Relaxed structures from a DFT study of the reaction Me* → CH2* + H* (ligand's decomposition on a metal; following CH4 → Me* + H) on bare Cu(111)

They can include metastable forms and reference structures, such as a clean host or a free molecule. Learned potentials proposed many of the starting structures, and made any amorphous part.

A slab (CCu64H3), relaxed in r2SCAN+rVV10 with the first 32 atoms held:
68
Lattice="10.07 0 0 -5.035 8.7209 0 0 0 20" pbc="T T F"
Cu 0 1.454 6
Cu 2.518 1.454 6
Cu 5.035 1.454 6
Cu 7.553 1.454 6
Cu -1.259 3.634 6
Cu 1.259 3.634 6
Cu 3.776 3.634 6
Cu 6.294 3.634 6
Cu -2.517 5.814 6
Cu 0 5.814 6
Cu 2.517 5.814 6
Cu 5.035 5.814 6
Cu -3.776 7.994 6
Cu -1.259 7.994 6
Cu 1.259 7.994 6
Cu 3.776 7.994 6
Cu 1.259 0.727 8.056
Cu 3.776 0.727 8.056
Cu 6.294 0.727 8.056
Cu 8.811 0.727 8.056
Cu 0 2.907 8.056
Cu 2.517 2.907 8.056
Cu 5.035 2.907 8.056
Cu 7.552 2.907 8.056
Cu -1.259 5.087 8.056
Cu 1.259 5.087 8.056
Cu 3.776 5.087 8.056
Cu 6.294 5.087 8.056
Cu -2.518 7.267 8.056
Cu 0 7.267 8.056
Cu 2.518 7.267 8.056
Cu 5.035 7.267 8.056
Cu 2.513 0 10.093
Cu 5.028 0.029 10.128
Cu 7.543 0 10.093
Cu 10.063 0.004 10.101
Cu -1.264 2.189 10.093
Cu 1.25 2.188 10.093
Cu 3.771 2.186 10.103
Cu 6.285 2.185 10.101
Cu -0.007 4.369 10.09
Cu 2.532 4.352 10.128
Cu 5.028 4.362 10.103
Cu 7.524 4.352 10.128
Cu -3.779 6.545 10.094
Cu -1.262 6.543 10.092
Cu 1.248 6.542 10.09
Cu 3.765 6.544 10.093
Cu 2.478 1.442 12.105
Cu 7.573 1.441 12.104
Cu -0.009 1.46 12.137
Cu -1.263 3.639 12.128
Cu 1.244 3.639 12.129
Cu -2.525 5.823 12.129
Cu -0.009 5.819 12.132
Cu 2.506 5.823 12.129
Cu 5.025 5.854 12.105
Cu -3.785 7.999 12.137
Cu -1.271 7.996 12.129
Cu 1.252 7.995 12.128
Cu 3.766 7.999 12.137
Cu 5.026 1.466 12.2
Cu 3.772 3.636 12.2
Cu 6.279 3.635 12.199
C 5.023 2.914 13.858
H 5.023 1.901 14.289
H 4.145 3.421 14.289
H 5.9 3.42 14.29

A slab (CCu64H3), relaxed in r2SCAN+rVV10 with the first 32 atoms held:
68
Lattice="10.07 0 0 -5.035 8.7209 0 0 0 20" pbc="T T F"
Cu 0 1.454 6
Cu 2.518 1.454 6
Cu 5.035 1.454 6
Cu 7.552 1.454 6
Cu -1.259 3.634 6
Cu 1.259 3.634 6
Cu 3.776 3.634 6
Cu 6.294 3.634 6
Cu -2.518 5.814 6
Cu 0 5.814 6
Cu 2.518 5.814 6
Cu 5.035 5.814 6
Cu -3.776 7.994 6
Cu -1.259 7.994 6
Cu 1.259 7.994 6
Cu 3.776 7.994 6
Cu 1.259 0.727 8.056
Cu 3.776 0.727 8.056
Cu 6.294 0.727 8.056
Cu 8.811 0.727 8.056
Cu 0 2.907 8.056
Cu 2.518 2.907 8.056
Cu 5.035 2.907 8.056
Cu 7.552 2.907 8.056
Cu -1.259 5.087 8.056
Cu 1.259 5.087 8.056
Cu 3.776 5.087 8.056
Cu 6.294 5.087 8.056
Cu -2.518 7.267 8.056
Cu 0 7.267 8.056
Cu 2.518 7.267 8.056
Cu 5.035 7.267 8.056
Cu 2.515 0.003 10.09
Cu 5.032 0.001 10.088
Cu 7.542 0 10.087
Cu 10.059 0.004 10.09
Cu 1.252 2.184 10.097
Cu 3.772 2.18 10.09
Cu 6.287 2.208 10.124
Cu 8.801 2.18 10.09
Cu -0.005 4.368 10.09
Cu 2.508 4.368 10.09
Cu 5.03 4.365 10.1
Cu 7.544 4.365 10.099
Cu -1.287 6.532 10.125
Cu 1.252 6.549 10.087
Cu 3.792 6.532 10.125
Cu 6.287 6.542 10.099
Cu -0.01 1.458 12.132
Cu 2.51 1.457 12.132
Cu 5.024 1.453 12.123
Cu 7.547 1.453 12.124
Cu -1.238 3.62 12.102
Cu 1.25 3.64 12.132
Cu 3.738 3.621 12.1
Cu -0.004 5.818 12.123
Cu 2.505 5.819 12.124
Cu -3.786 8.033 12.1
Cu -1.266 8.002 12.122
Cu 1.25 7.998 12.127
Cu 3.765 8.003 12.123
Cu 6.287 3.643 12.193
Cu -2.534 5.813 12.196
Cu 5.033 5.816 12.195
C 6.281 5.1 13.854
H 6.278 4.085 14.277
H -2.914 5.605 14.29
H 5.401 5.605 14.282

A slab (CCu64H3), relaxed in r2SCAN+rVV10 with the first 32 atoms held:
68
Lattice="10.07 0 0 -5.035 8.7209 0 0 0 20" pbc="T T F"
Cu 0 1.454 6
Cu 2.518 1.454 6
Cu 5.035 1.454 6
Cu 7.553 1.454 6
Cu -1.259 3.634 6
Cu 1.259 3.634 6
Cu 3.776 3.634 6
Cu 6.294 3.634 6
Cu -2.517 5.814 6
Cu 0 5.814 6
Cu 2.517 5.814 6
Cu 5.035 5.814 6
Cu -3.776 7.994 6
Cu -1.259 7.994 6
Cu 1.259 7.994 6
Cu 3.776 7.994 6
Cu 1.259 0.727 8.056
Cu 3.776 0.727 8.056
Cu 6.294 0.727 8.056
Cu 8.811 0.727 8.056
Cu 0 2.907 8.056
Cu 2.517 2.907 8.056
Cu 5.035 2.907 8.056
Cu 7.552 2.907 8.056
Cu -1.259 5.087 8.056
Cu 1.259 5.087 8.056
Cu 3.776 5.087 8.056
Cu 6.294 5.087 8.056
Cu -2.518 7.267 8.056
Cu 0 7.267 8.056
Cu 2.518 7.267 8.056
Cu 5.035 7.267 8.056
Cu 2.512 0.005 10.097
Cu 5.028 0.003 10.091
Cu 7.546 0.004 10.089
Cu 10.062 0.003 10.09
Cu -1.265 2.198 10.114
Cu 1.254 2.184 10.098
Cu 3.768 2.184 10.097
Cu 6.289 2.198 10.116
Cu -0.019 4.358 10.114
Cu 2.51 4.365 10.09
Cu 5.042 4.359 10.115
Cu 7.545 4.364 10.098
Cu -3.771 6.536 10.115
Cu -1.278 6.537 10.116
Cu 1.254 6.545 10.089
Cu 3.768 6.545 10.09
Cu 7.544 1.422 12.114
Cu -0.005 1.457 12.127
Cu 2.509 1.458 12.136
Cu 5.023 1.457 12.126
Cu 1.253 3.636 12.128
Cu 3.764 3.637 12.127
Cu 0.023 5.837 12.115
Cu 2.509 5.818 12.132
Cu 4.994 5.837 12.114
Cu -3.785 8.003 12.126
Cu -1.269 8.002 12.126
Cu 1.25 8 12.131
Cu 3.768 8 12.131
Cu -1.279 3.646 12.197
Cu 6.295 3.647 12.198
Cu -2.528 5.804 12.2
C 7.545 4.365 13.864
H -1.646 3.86 14.293
H 6.667 3.859 14.295
H -2.526 5.379 14.292

A slab (CCu64H3), relaxed in r2SCAN+rVV10 with the first 32 atoms held:
68
Lattice="10.07 0 0 -5.035 8.7209 0 0 0 20" pbc="T T F"
Cu 0 1.454 6
Cu 2.518 1.454 6
Cu 5.035 1.454 6
Cu 7.553 1.454 6
Cu -1.259 3.634 6
Cu 1.259 3.634 6
Cu 3.776 3.634 6
Cu 6.294 3.634 6
Cu -2.517 5.814 6
Cu 0 5.814 6
Cu 2.517 5.814 6
Cu 5.035 5.814 6
Cu -3.776 7.994 6
Cu -1.259 7.994 6
Cu 1.259 7.994 6
Cu 3.776 7.994 6
Cu 1.259 0.727 8.056
Cu 3.776 0.727 8.056
Cu 6.294 0.727 8.056
Cu 8.811 0.727 8.056
Cu 0 2.907 8.056
Cu 2.517 2.907 8.056
Cu 5.035 2.907 8.056
Cu 7.552 2.907 8.056
Cu -1.259 5.087 8.056
Cu 1.259 5.087 8.056
Cu 3.776 5.087 8.056
Cu 6.294 5.087 8.056
Cu -2.518 7.267 8.056
Cu 0 7.267 8.056
Cu 2.518 7.267 8.056
Cu 5.035 7.267 8.056
Cu 5.029 0.003 10.096
Cu 7.552 0 10.089
Cu -1.266 2.202 10.115
Cu 1.247 2.183 10.093
Cu 3.769 2.183 10.095
Cu 6.294 2.186 10.094
Cu -2.519 4.377 10.125
Cu -0.01 4.368 10.109
Cu 2.508 4.363 10.097
Cu 5.033 4.373 10.108
Cu -3.761 6.532 10.098
Cu -1.274 6.543 10.106
Cu 1.235 6.535 10.117
Cu 3.784 6.544 10.096
Cu -2.529 8.714 10.113
Cu 5.032 8.714 10.101
Cu -0.001 1.438 12.124
Cu 7.54 1.443 12.13
Cu 2.507 1.456 12.134
Cu 5.026 1.461 12.134
Cu 1.273 3.616 12.113
Cu 3.767 3.643 12.135
Cu 6.265 3.603 12.116
Cu 2.52 5.819 12.111
Cu -1.247 8.04 12.135
Cu 1.263 8.009 12.131
Cu 3.751 8.002 12.129
Cu -1.269 3.583 12.232
Cu 5.037 5.818 12.166
Cu -0.016 5.87 12.198
Cu -3.794 7.997 12.178
Cu -2.503 5.864 12.273
H 6.207 6.574 13.141
C -1.176 4.984 13.589
H -0.256 5.028 14.195
H -1.994 5.099 14.312

A slab (CCu64H3), relaxed in r2SCAN+rVV10 with the first 32 atoms held:
68
Lattice="10.07 0 0 -5.035 8.7209 0 0 0 20" pbc="T T F"
Cu 0 1.454 6
Cu 2.518 1.454 6
Cu 5.035 1.454 6
Cu 7.553 1.454 6
Cu -1.259 3.634 6
Cu 1.259 3.634 6
Cu 3.776 3.634 6
Cu 6.294 3.634 6
Cu -2.517 5.814 6
Cu 0 5.814 6
Cu 2.517 5.814 6
Cu 5.035 5.814 6
Cu -3.776 7.994 6
Cu -1.259 7.994 6
Cu 1.259 7.994 6
Cu 3.776 7.994 6
Cu 1.259 0.727 8.056
Cu 3.776 0.727 8.056
Cu 6.294 0.727 8.056
Cu 8.811 0.727 8.056
Cu 0 2.907 8.056
Cu 2.517 2.907 8.056
Cu 5.035 2.907 8.056
Cu 7.552 2.907 8.056
Cu -1.259 5.087 8.056
Cu 1.259 5.087 8.056
Cu 3.776 5.087 8.056
Cu 6.294 5.087 8.056
Cu -2.518 7.267 8.056
Cu 0 7.267 8.056
Cu 2.518 7.267 8.056
Cu 5.035 7.267 8.056
Cu 7.551 0.001 10.087
Cu -1.267 2.204 10.116
Cu 1.252 2.186 10.095
Cu 3.771 2.185 10.094
Cu 6.288 2.184 10.095
Cu -0.012 4.366 10.109
Cu 2.509 4.37 10.091
Cu 5.034 4.375 10.111
Cu 7.543 4.373 10.106
Cu -3.762 6.532 10.097
Cu -1.274 6.533 10.124
Cu 1.235 6.536 10.114
Cu 3.781 6.545 10.1
Cu -2.529 8.716 10.107
Cu -0.005 8.718 10.093
Cu 5.035 8.713 10.094
Cu 7.541 1.443 12.129
Cu -0.004 1.451 12.109
Cu 2.505 1.457 12.133
Cu 5.023 1.458 12.134
Cu 1.282 3.63 12.111
Cu 3.769 3.641 12.131
Cu 6.259 3.601 12.134
Cu 2.527 5.822 12.122
Cu -1.247 8.035 12.115
Cu 1.261 8.01 12.128
Cu 3.755 8.012 12.127
Cu -1.314 3.618 12.196
Cu 0.037 5.848 12.23
Cu 5.02 5.828 12.176
Cu -3.781 7.993 12.164
Cu -2.558 5.777 12.271
H 6.221 6.598 13.135
C -1.138 5.074 13.585
H -0.739 4.223 14.164
H -1.609 5.723 14.331

A slab (CCu64H3), relaxed in r2SCAN+rVV10 with the first 32 atoms held:
68
Lattice="10.07 0 0 -5.035 8.7209 0 0 0 20" pbc="T T F"
Cu 0 1.454 6
Cu 2.518 1.454 6
Cu 5.035 1.454 6
Cu 7.553 1.454 6
Cu -1.259 3.634 6
Cu 1.259 3.634 6
Cu 3.776 3.634 6
Cu 6.294 3.634 6
Cu -2.517 5.814 6
Cu 0 5.814 6
Cu 2.517 5.814 6
Cu 5.035 5.814 6
Cu -3.776 7.994 6
Cu -1.259 7.994 6
Cu 1.259 7.994 6
Cu 3.776 7.994 6
Cu 1.259 0.727 8.056
Cu 3.776 0.727 8.056
Cu 6.294 0.727 8.056
Cu 8.811 0.727 8.056
Cu 0 2.907 8.056
Cu 2.517 2.907 8.056
Cu 5.035 2.907 8.056
Cu 7.552 2.907 8.056
Cu -1.259 5.087 8.056
Cu 1.259 5.087 8.056
Cu 3.776 5.087 8.056
Cu 6.294 5.087 8.056
Cu -2.518 7.267 8.056
Cu 0 7.267 8.056
Cu 2.518 7.267 8.056
Cu 5.035 7.267 8.056
Cu 2.512 -0.001 10.097
Cu 7.545 0.003 10.082
Cu 10.065 0.002 10.094
Cu -1.267 2.201 10.113
Cu 1.252 2.183 10.098
Cu 3.777 2.184 10.098
Cu 6.288 2.198 10.116
Cu -0.004 4.364 10.078
Cu 2.515 4.367 10.099
Cu 5.031 4.368 10.097
Cu 7.538 4.364 10.117
Cu -3.763 6.534 10.118
Cu -1.287 6.531 10.118
Cu 1.235 6.541 10.102
Cu 3.793 6.54 10.113
Cu -0.004 8.719 10.091
Cu 5.022 1.436 12.133
Cu -0.004 1.456 12.13
Cu 2.51 1.456 12.136
Cu 7.551 1.455 12.122
Cu 1.275 3.633 12.121
Cu 3.751 3.622 12.129
Cu 2.504 5.83 12.108
Cu -3.779 8.024 12.132
Cu -1.263 8.017 12.123
Cu 1.254 8.002 12.126
Cu 3.758 8.017 12.121
Cu -1.225 3.631 12.154
Cu 6.238 3.583 12.219
Cu 0.005 5.827 12.16
Cu 5.022 5.86 12.172
Cu -2.537 5.844 12.324
H -1.136 5.068 13.107
C 6.16 4.999 13.584
H 5.249 5.366 14.104
H 6.848 4.738 14.391

A slab (CCu64H3), relaxed in r2SCAN+rVV10 with the first 32 atoms held:
68
Lattice="10.07 0 0 -5.035 8.7209 0 0 0 20" pbc="T T F"
Cu 0 1.454 6
Cu 2.518 1.454 6
Cu 5.035 1.454 6
Cu 7.552 1.454 6
Cu -1.259 3.634 6
Cu 1.259 3.634 6
Cu 3.776 3.634 6
Cu 6.294 3.634 6
Cu -2.518 5.814 6
Cu 0 5.814 6
Cu 2.518 5.814 6
Cu 5.035 5.814 6
Cu -3.776 7.994 6
Cu -1.259 7.994 6
Cu 1.259 7.994 6
Cu 3.776 7.994 6
Cu 1.259 0.727 8.056
Cu 3.776 0.727 8.056
Cu 6.294 0.727 8.056
Cu 8.811 0.727 8.056
Cu 0 2.907 8.056
Cu 2.518 2.907 8.056
Cu 5.035 2.907 8.056
Cu 7.552 2.907 8.056
Cu -1.259 5.087 8.056
Cu 1.259 5.087 8.056
Cu 3.776 5.087 8.056
Cu 6.294 5.087 8.056
Cu -2.518 7.267 8.056
Cu 0 7.267 8.056
Cu 2.518 7.267 8.056
Cu 5.035 7.267 8.056
Cu 2.512 0.001 10.089
Cu 5.032 0.001 10.082
Cu 7.544 0.001 10.082
Cu 10.06 0 10.087
Cu -1.265 2.195 10.107
Cu 1.252 2.193 10.105
Cu 3.775 2.183 10.091
Cu 6.287 2.201 10.114
Cu -2.511 4.36 10.098
Cu -0.009 4.362 10.071
Cu 2.503 4.367 10.101
Cu 5.039 4.369 10.105
Cu -1.274 6.527 10.131
Cu 1.245 6.54 10.097
Cu 3.788 6.535 10.113
Cu 6.289 6.539 10.097
Cu -0.011 1.44 12.125
Cu 7.547 1.442 12.122
Cu 2.513 1.457 12.126
Cu 5.026 1.451 12.113
Cu 3.736 3.622 12.096
Cu 2.516 5.834 12.119
Cu -3.788 8.031 12.11
Cu -1.26 8.002 12.111
Cu 1.245 8 12.121
Cu 3.755 8.011 12.124
Cu -1.241 3.627 12.194
Cu 1.243 3.641 12.175
Cu 6.336 3.611 12.191
Cu -2.526 5.81 12.172
Cu 0.005 5.816 12.169
Cu 4.997 5.859 12.23
H 0.02 4.369 13.125
C 6.239 5.09 13.548
H 5.737 4.393 14.233
H -3.173 5.697 14.194
